Computed values

rev-vdW-DF2 run on surface dissociation step NCCN(ad) → 2 CN(ad) on ruthenium(0001) finished: TS bond distance of the cleaving C–C bond = 1.94 Å, modulus of the imaginary harmonic frequency of the transition structure on a rigid slab = 368 cm⁻¹, net Bader charge of the adsorbate at the transition state = -1.36 e, zero-point vibrational energy correction to the forward reaction barrier = -0.08 eV
rev-vdW-DF2 run on the reaction CHCCHCHCHC* → CHCCH* + CHCHC* on Rh(211) finished: TS bond distance of the cleaving C–C bond = 1.95 Å, modulus of the imaginary harmonic frequency of the transition structure on a rigid slab = 530 cm⁻¹, net Bader charge of the adsorbate at the transition state = -0.88 e, zero-point vibrational energy correction to the forward reaction barrier = -0.10 eV